{"formula": "InGaZnO₄ (amorphous, low density, 4.75 g/cm³)", "case": "H atom (neighbours In at 1.82 Å (which has 4 O), In at 2.11 Å (5 O); nearest O at 2.71 and 2.85 Å) at an O vacancy holding one H (charge +1; as H on metal; the missing O was bonded to 2 In and 1 Zn; nearest metals In at 1.7 Å, In at 2.4 Å, Ga at 3.1 Å, Zn at 3.3 Å and In at 3.6 Å)", "xc": "LAK on r2SCAN geometries", "remark": "such values missed their lab check, which had only other elements; a learned potential made the glass", "C_Q(²H) [MHz]": 0.040, "electric field gradient asymmetry parameter": 0.63}